{"formula": "triclinic Ge₃Nb₈SiTe₁₆ (100) surface", "sg": "No. 2", "xc": "r2SCAN+rVV10", "IP [eV]": 4.59}